compound, space group, functional, mean distance from the O site to its 6 nearest neighbours [Å]
monoclinic La6N4SO, "C2/m, #12", r2SCAN meta-GGA, 2.758